First-principles data

[DFT-PBEsol] tetragonal Fe3B2 (P4/mbm), at 3 GPa: total magnetic moment per atom = 0.99 μB/atom
[DFT-r2SCAN] monoclinic TiPtNi2Si4 (Pm): lattice parameter a = 5.423 Å, lattice parameter b = 3.412 Å, unit-cell parameter c = 5.946 Å, calculated density = 7.134 g/cm3, average nearest-neighbor distance ⟨d_NN⟩ = 2.348 Å, conventional unit cell angle β = 90.97 degrees